Simulation summary

B2GP-PLYP-D3(BJ)//ωB97X-D3(BJ) run on gas-phase reaction e + AlFI₂ → AlI₂ + F⁺ + 2e (remark: not checked against measurements) finished: thermodynamic threshold energy at 0 K = 23.75 eV
CCSD(T)//ωB97X-D3(BJ) run on the gas-phase dissociative electron attachment e⁻ + AlCl(OSiMe3) → AlCl + OSiMe3⁻ (remark: not checked against measurements) finished: thermodynamic threshold energy at 0 K = 0.69 eV
PBE0-D3(BJ)//ωB97X-D3(BJ) run on gas-phase dissociative ionization e⁻ + W(iPr)F5 → WF5⁺ + iPr + 2 e⁻ (remark: not checked against measurements) finished: thermodynamic threshold energy at 0 K = 10.82 eV
PBE0-D3(BJ)//ωB97X-D3(BJ) run on the gas-phase dissociative ionization e⁻ + Ge(SH)3 → Ge(SH)2⁺ + SH + 2 e⁻ (remark: not checked against measurements) finished: thermodynamic threshold energy at 0 K = 10.31 eV